Calculated properties

With DFT (r2SCAN), we obtain for Nb on Hf's site in a stack of amorphous HfO2 between TiN(001) electrodes with 5.2 more O per nm² (2.6 Å from the electrode's outer plane at interface 1, at a site bonded to 1 N + 7 O, 8.6×10¹³ per cm²) (remark: one site in one model; only its sign was checked against measurements) an electron barrier shift (positive for an increase in effective work function) of -0.15 eV.